r²SCAN+D3(BJ) run on InGa3AlP3As2 [C222] (remark: doubtful: it includes the strain energy of another functional's geometry) finished: ΔE_mix vs. I-4m2 In4AlP3As2 and I-4m2 Ga4AlP3As2 = 11.72 meV per atom